Simulation summary

1. a-Zr0.8Ho0.2O1.9/4H-SiC heterojunction: r²SCAN with hybrid band edges (remark: a learned potential made the glass; 4f levels left out) ΔEv (hole barrier) 2.196 eV